Simulation summary

| Formula | Space group | Method | Magnetization M [μB/atom] |
|---|---|---|---|
| Ca<sub>2</sub>YNpO<sub>6</sub> | R3, No. 146 | r2SCAN meta-GGA | 0.20 |